DFT results

rutile titanium dioxide, oxygen vacancy, total spin moment of 0 μB in the +2 charge state and 1 μB in the +1 charge state; HISS (remark: depends on the cell's size; the host also self-traps holes; such barriers missed their lab check, and real ones can be far lower); classical activation energy for hole capture at charge +1, from the CC diagram: 1.39 eV
diamond-cubic germanium (Fd-3m, No. 227), nitrogen–carbon defect pair (N_Ge–C_Ge), M_tot = 0 μ_B at q = -1, M_tot = 1 μ_B at q = -2, metastable state at q = -1; DFT-r2SCAN (remark: it has rearranged away from the named sites; one charge is never the lowest (negative U); depends on the cell's size; such barriers missed their lab check, and real ones can be far lower); classical barrier to electron trapping by the defect in charge state -1, from configuration-coordinate curves: 0.09 eV; ΔE_b for e⁻ capture (Marcus), initial charge state -1: 0.20 eV
diamond cubic silicon, tellurium–tellurium defect pair (Te_Si–Te_Si), total spin moment of 0 μB in the +2 charge state and 1 μB in the +1 charge state; DFT-HSE06 (remark: it has rearranged away from the named sites; from an extrapolated curve; such barriers missed their lab check, and real ones can be far lower); classical barrier to electron trapping by the defect in charge state +2, from configuration-coordinate curves: 0.77 eV
HfZrO4 (HZO) (Pc, No. 7), silicon replacing hafnium, total spin moment of 1 μB in the +1 charge state and 0 μB in the 0 charge state; DD-r2SCAN (remark: it has rearranged away from the named sites; such barriers missed their lab check, and real ones can be far lower); classical barrier to electron trapping by the defect in charge state +1, from configuration-coordinate curves: 1.92 eV
baddeleyite (zirconia), arsenic replacing oxygen, O site with 3 Zr ligands, mean bond length 2.09 Å, net spin moment 1 μB when the charge is +2 and 0 μB when it is +1; DFT-HSE06 (remark: it has rearranged away from the named sites; one charge is never the lowest (negative U); such barriers missed their lab check, and real ones can be far lower); classical barrier to electron trapping by the defect in charge state +2, from configuration-coordinate curves: 1.57 eV; ΔE_b for e⁻ capture (Marcus), initial charge state +2: 0.62 eV
quartz (silica) (P3221, No. 154), potassium–carbon defect pair (K_i–C_O), total spin moment of 0 μB in the +3 charge state and 1 μB in the +2 charge state; DFT-HSE06 (remark: it has rearranged away from the named sites; the same atoms are lower as another defect; the pair isn't bound at some charges; an unsure charge correction; one vibration describes it poorly; such barriers missed their lab check, and real ones can be far lower); classical activation energy for hole capture at charge +2, from the CC diagram: 0.29 eV; nonradiative hole capture barrier in the Marcus approximation, charge state +2 before capture: 0.17 eV
tetragonal rutile tin dioxide, molybdenum replacing tin, total spin moment of 0 μB in the +2 charge state and 1 μB in the +1 charge state; HISS (remark: such barriers missed their lab check, and real ones can be far lower); classical barrier to electron trapping by the defect in charge state +2, from configuration-coordinate curves: 0.57 eV; ΔE_b for e⁻ capture (Marcus), initial charge state +2: 0.61 eV; classical activation energy for hole capture at charge +1, from the CC diagram: 0.08 eV; nonradiative hole capture barrier in the Marcus approximation, charge state +1 before capture: 0.06 eV
rock-salt magnesium oxide, germanium replacing magnesium, total spin moment of 1 μB in the +1 charge state and 0 μB in the 0 charge state; DD-r2SCAN (remark: one charge is never the lowest (negative U); such barriers missed their lab check, and real ones can be far lower); classical barrier to electron trapping by the defect in charge state +1, from configuration-coordinate curves: 0.69 eV; ΔE_b for e⁻ capture (Marcus), initial charge state +1: 0.57 eV; classical activation energy for hole capture at charge 0, from the CC diagram: 2.42 eV; nonradiative hole capture barrier in the Marcus approximation, charge state 0 before capture: 1.48 eV